PdTe (palladium monotelluride) [P42/mmc, No. 131] was studied in DFT (r2SCAN), where its theoretical density equals 7.12 g/cm^3, its energy relative to competing phases equals 83 meV atom⁻¹, its cohesion energy equals 3.48 eV per atom and its electronic DOS g(EF) equals 0.14 per eV per atom. As measured, PdTe (P63/mmc) has a cohesive energy of 626 kJ/mol (heats of formation). As measured, PdTe (kotulskite, nickeline type, P63/mmc) has a density of 9.18 g/cm³. Within DFT (r2SCAN), Cu6MgO8 [Fm-3m] is found to have a theoretical density of 4.86 g/cm^3, an energy relative to competing phases of 16 meV atom⁻¹, a cohesion energy of 4.19 eV per atom and an electronic DOS g(EF) of 0.17 per eV per atom. Within DFT (r2SCAN), AsMn4Po2 [I4/mmm, No. 139] is found to have a theoretical density of 6.59 g/cm^3, a cohesion energy of 3.19 eV per atom and an electronic DOS g(EF) of 0.373 per eV per atom. Within DFT (r2SCAN), AgAlCrTaVW [P4mm, No. 99] is found to have a theoretical density of 10.61 g/cm^3, an energy relative to competing phases of 51 meV atom⁻¹, a cohesion energy of 5.20 eV per atom and an electronic DOS g(EF) of 0.30 per eV per atom. WSb2F [P-3] was studied in r2SCAN+rVV10, where its theoretical density equals 8.33 g/cm^3, its energy relative to competing phases equals 80 meV atom⁻¹, its cohesion energy equals 4.49 eV per atom and its electronic DOS g(EF) equals 0.37 per eV per atom. Within DFT (r2SCAN), ordered Ge0.75Si0.25O2 [P3221, No. 154] is found to have a theoretical density of 3.88 g/cm^3, an energy relative to competing phases of 51 meV atom⁻¹ and a cohesion energy of 5.32 eV per atom. Within DFT (r2SCAN), Ga3H8Li2Sc3Ti2 [P4/mmm, No. 123] is found to have a theoretical density of 3.99 g/cm^3, a cohesion energy of 3.45 eV per atom and an electronic DOS g(EF) of 0.305 per eV per atom. O5RuSr2 [C2/m, No. 12] was studied in DFT (r2SCAN), where its theoretical density equals 5.62 g/cm^3, its energy relative to competing phases equals -1 meV atom⁻¹, its cohesion energy equals 5.19 eV per atom and its electronic DOS g(EF) equals 0.10 per eV per atom. Within r2SCAN+rVV10, Ga2PdSe4 [C2/m, No. 12] is found to have a theoretical density of 5.54 g/cm^3 and a cohesion energy of 3.64 eV per atom. Hf2O2Pb [I4/mmm, No. 139] was studied in DFT (r2SCAN), where its theoretical density equals 12.50 g/cm^3, its energy relative to competing phases equals 124 meV atom⁻¹, its cohesion energy equals 6.45 eV per atom and its electronic DOS g(EF) equals 0.39 per eV per atom. Within DFT (r2SCAN), BCo2U [Cmcm, No. 63] is found to have a theoretical density of 12.43 g/cm^3, an energy relative to competing phases of 192 meV atom⁻¹, a cohesion energy of 5.39 eV per atom and an electronic DOS g(EF) of 0.89 per eV per atom. Within r2SCAN+rVV10, HgK2SnTe4 [I-42m, No. 121] is found to have a theoretical density of 5.58 g/cm^3, an energy relative to competing phases of -24 meV atom⁻¹ and a cohesion energy of 2.70 eV per atom. Within DFT (r2SCAN), Sc2O3 (scandia) [Ibam, No. 72] (non-spin-polarized) is found to have a theoretical density of 3.77 g/cm^3 and a cohesion energy of 7.08 eV per atom. In the lab, Sc2O3 (Ia-3) shows a cohesive energy of 7.07 eV per atom (heats of formation). In the lab, Sc2O3 (cubic, Ia-3) shows a density of 3.85 g/cm³. AlBN2 [Cmc21, No. 36] was studied in DFT (r2SCAN), where its theoretical density equals 2.84 g/cm^3, its energy relative to competing phases equals 153 meV atom⁻¹ and its cohesion energy equals 6.19 eV per atom. Within DFT (r2SCAN), Mn2N5Ti3 [R-3m, No. 166] is found to have a theoretical density of 5.44 g/cm^3, an energy relative to competing phases of 56 meV atom⁻¹, a cohesion energy of 5.80 eV per atom and an electronic DOS g(EF) of 0.20 per eV per atom. CoGaS5Ta [P3m1, No. 156] was studied in r2SCAN+rVV10, where its theoretical density equals 5.30 g/cm^3, its energy relative to competing phases equals 64 meV atom⁻¹, its cohesion energy equals 4.79 eV per atom and its electronic DOS g(EF) equals 0.29 per eV per atom. SrP2O6 [P21] was studied in r2SCAN+rVV10, where its theoretical density equals 3.26 g/cm^3, its energy relative to competing phases equals 15 meV atom⁻¹ and its cohesion energy equals 5.66 eV per atom. Measurements on SrP2O6 (amorphous) find a density of 3.2 g/cm³. Within r2SCAN+rVV10, MoO5Sr2 [P21/c, No. 14] is found to have a theoretical density of 4.37 g/cm^3, an energy relative to competing phases of 92 meV atom⁻¹ and a cohesion energy of 5.81 eV per atom. Within DFT (r2SCAN), Cu4O4Zr [P2/c, No. 13] is found to have a theoretical density of 5.45 g/cm^3, an energy relative to competing phases of 121 meV atom⁻¹ and a cohesion energy of 5.09 eV per atom. Within r2SCAN+rVV10, beta-TeO2 [Pbca] is found to have a theoretical density of 5.80 g/cm^3, an energy relative to competing phases of 7 meV atom⁻¹ and a cohesion energy of 3.85 eV per atom. In the lab, TeO2 (Pbca) shows a density of 5.9 g/cm³ (tellurite). In the lab, TeO2 (P41212) shows a cohesive energy of 3.57 eV per atom (heats of formation). N4TaZr3 [Pm-3m, No. 221] was studied in DFT (r2SCAN), where its theoretical density equals 9.09 g/cm^3, its energy relative to competing phases equals 121 meV atom⁻¹, its cohesion energy equals 7.21 eV per atom and its electronic DOS g(EF) equals 0.36 per eV per atom. Within DFT (r2SCAN), B2O6RhY [P-1, No. 2] is found to have a theoretical density of 5.24 g/cm^3, an energy relative to competing phases of 102 meV atom⁻¹ and a cohesion energy of 6.36 eV per atom. Mn8InGa [I4/mmm] was studied in DFT (r2SCAN), where its theoretical density equals 6.74 g/cm^3, its energy relative to competing phases equals 15 meV atom⁻¹, its cohesion energy equals 3.17 eV per atom and its electronic DOS g(EF) equals 0.60 per eV per atom. MnHfF8 [P42/mmc] was studied in DFT (r2SCAN), where its theoretical density equals 4.04 g/cm^3, its energy relative to competing phases equals 39 meV atom⁻¹ and its cohesion energy equals 4.95 eV per atom.